Computed values

[DFT (r2SCAN)] Mg5In2 intermetallic (space group Cmcm): mean atoms-in-molecules (AIM) basin volume for Mg = 11.9 Å^3, mean atoms-in-molecules (AIM) basin volume for In = 49.7 Å^3
[DFT (r2SCAN)] BaPd4Ga6 (space group P-6m2): mean atoms-in-molecules (AIM) basin volume for Ba = 24.0 Å^3, mean atoms-in-molecules (AIM) basin volume for Pd = 19.8 Å^3, mean atoms-in-molecules (AIM) basin volume for Ga = 15.6 Å^3
[r2SCAN+rVV10] rubidium lead oxide (Rb2PbO2) (space group P-1): mean atoms-in-molecules (AIM) basin volume for Rb = 27.0 Å^3, mean atoms-in-molecules (AIM) basin volume for Pb = 33.0 Å^3, mean atoms-in-molecules (AIM) basin volume for O = 17.4 Å^3
[r2SCAN+U] PbCoHBP2O9 (space group P-1): mean atoms-in-molecules (AIM) basin volume for Pb = 21.5 Å^3, mean atoms-in-molecules (AIM) basin volume for Co = 9.3 Å^3, mean atoms-in-molecules (AIM) basin volume for H = 3.0 Å^3, mean atoms-in-molecules (AIM) basin volume for B = 1.1 Å^3, mean atoms-in-molecules (AIM) basin volume for P = 2.7 Å^3, mean atoms-in-molecules (AIM) basin volume for O = 14.4 Å^3
[DFT (r2SCAN)] ordered CaHf0.5Ti0.5P2 (space group P2/m): mean atoms-in-molecules (AIM) basin volume for Ca = 13.1 Å^3, mean atoms-in-molecules (AIM) basin volume for Hf = 13.2 Å^3, mean atoms-in-molecules (AIM) basin volume for Ti = 10.2 Å^3, mean atoms-in-molecules (AIM) basin volume for P = 27.9 Å^3
[DFT (r2SCAN)] Zr2InN (space group R-3m): mean atoms-in-molecules (AIM) basin volume for Zr = 14.9 Å^3, mean atoms-in-molecules (AIM) basin volume for In = 27.5 Å^3, mean atoms-in-molecules (AIM) basin volume for N = 12.6 Å^3
[DFT (r2SCAN)] Sc4Mg5Ni2 (space group P2/m): mean atoms-in-molecules (AIM) basin volume for Sc = 14.5 Å^3, mean atoms-in-molecules (AIM) basin volume for Mg = 22.3 Å^3, mean atoms-in-molecules (AIM) basin volume for Ni = 31.7 Å^3
[DFT (r2SCAN)] LuU4O4S5 (space group I4/mmm): mean atoms-in-molecules (AIM) basin volume for Lu = 13.8 Å^3, mean atoms-in-molecules (AIM) basin volume for U = 17.5 Å^3, mean atoms-in-molecules (AIM) basin volume for O = 10.7 Å^3, mean atoms-in-molecules (AIM) basin volume for S = 25.2 Å^3
[DFT (r2SCAN)] Ba3PdSn3 (space group C2/m): mean atoms-in-molecules (AIM) basin volume for Ba = 31.4 Å^3, mean atoms-in-molecules (AIM) basin volume for Pd = 28.7 Å^3, mean atoms-in-molecules (AIM) basin volume for Sn = 40.8 Å^3
[DFT (r2SCAN)] Au3InGaSn intermetallic (space group P2_1/m): mean atoms-in-molecules (AIM) basin volume for Au = 23.0 Å^3, mean atoms-in-molecules (AIM) basin volume for In = 19.1 Å^3, mean atoms-in-molecules (AIM) basin volume for Ga = 14.2 Å^3, mean atoms-in-molecules (AIM) basin volume for Sn = 20.2 Å^3
[DFT (r2SCAN)] barium aluminum silicide (Ba2Al2Si3) (space group C2/m): mean atoms-in-molecules (AIM) basin volume for Ba = 28.6 Å^3, mean atoms-in-molecules (AIM) basin volume for Al = 10.5 Å^3, mean atoms-in-molecules (AIM) basin volume for Si = 37.0 Å^3
[r2SCAN+rVV10] magnesium tin selenide (MgSn2Se4) (space group C2): mean atoms-in-molecules (AIM) basin volume for Mg = 7.0 Å^3, mean atoms-in-molecules (AIM) basin volume for Sn = 22.9 Å^3, mean atoms-in-molecules (AIM) basin volume for Se = 37.9 Å^3